a-InGaZnO4 cooled at a rate of 270 × 10¹² K/s, O atom (bonded to 2 Ga and 1 Zn; 3.13 Å from the defect) at an O vacancy (charge +2; the missing O was bonded to 2 In, 1 Ga and 1 Zn; nearest metals In at 2.3 Å, Zn at 2.5 Å, In at 3.0 Å, Ga at 3.3 Å and Ga at 3.4 Å)
functional: LAK on r2SCAN geometries
remark: such values missed their lab check; a learned potential made the glass; includes a lasting rearrangement of the glass
¹⁷O quadrupolar coupling constant C_Q: 4.64 MHz